First-principles data

According to rev-vdW-DF2 with spin-orbit coupling, monolayer WS₂ on monolayer MoS₂ in the antiparallel AbA CbC configuration (sites lettered from the bottom, anions in capitals, strained to a common lattice, doped by two symmetric gates, carriers at 300 K, atoms held fixed) (remark: not checked against measurements) has an electronic free energy relative to AbA BaB stacking with 3×10¹³ holes per cm² of 18.13 meV per unit cell, an electronic free energy relative to AbA BaB stacking with 1×10¹³ holes per cm² of 18.07 meV per unit cell, an electronic free energy relative to AbA BaB stacking with 0.3×10¹³ holes per cm² of 18.00 meV per unit cell, an electronic free energy relative to AbA BaB stacking with no carriers of 17.97 meV per unit cell, an electronic free energy relative to AbA BaB stacking with 0.3×10¹³ electrons per cm² of 18.00 meV per unit cell and an electronic free energy relative to AbA BaB stacking with 1×10¹³ electrons per cm² of 18.15 meV per unit cell.